Simulation summary

TASK run on O-vacancy defect near the HfO2(100) (orthorhombic)/SiO2 (amorphous) interface, 4.6 Å into the amorphous SiO2 from interface 2, at a site bonded to 2 Si (remark: one site in one model; not converged with the cell's size; the same calculation in HSE06 missed its lab check) finished: transition level above valence band of orthorhombic HfO2 (+2/0) = 1.55 eV